O2 Sc5 Tl2 in P4/mmm, No. 123 was studied in the bands' velocities (r2SCAN, with PBEsol's spin-orbit correction), where its plasma energy in r2SCAN, with any correction for spin-orbit coupling equals 1.99 eV.